r2SCAN gives Y3Mg3Ir2Pd (P-62m) a cell volume per atom of 21 Å³/atom.
r2SCAN gives Sr2AgSi3 (Fddd) a cell volume per atom of 24 Å³/atom.
r2SCAN+U gives CaYV2O6 (Pc) a cell volume per atom of 11 Å³/atom.
r2SCAN predicts that Co4Ni15Cu (P4/mmm) has a cell volume per atom of 11 Å³/atom.
r2SCAN predicts that Ti4N3 (C2/m) has a cell volume per atom of 11 Å³/atom.
r2SCAN gives Sc2ZrNiAg2Al3 (Amm2) a cell volume per atom of 18 Å³/atom.
r2SCAN gives RbNpTiO5 (C2/c) a cell volume per atom of 17 Å³/atom.
r2SCAN gives La2Rh4GeSb3 (P-4m2) a cell volume per atom of 21 Å³/atom.
r2SCAN+U gives Tl2HgUBr6 (P1) a cell volume per atom of 42 Å³/atom.
r2SCAN gives Hf5In2 (C2/m) a cell volume per atom of 22 Å³/atom.
r2SCAN predicts that Ti9GaAl2 (P4/mmm) has a cell volume per atom of 16 Å³/atom.
r2SCAN gives Nb6VPd (I4/mmm) a cell volume per atom of 17 Å³/atom.
r2SCAN+rVV10 gives Y6CTe2 (P2_1/c) a cell volume per atom of 27 Å³/atom.
r2SCAN gives Ag3CuSe2 (I4_132) a cell volume per atom of 20 Å³/atom.
r2SCAN+U predicts that Cr2TiO5 (C2/c) has a cell volume per atom of 10 Å³/atom.
r2SCAN gives Ni3InSnS2 (R-3m) a cell volume per atom of 16 Å³/atom.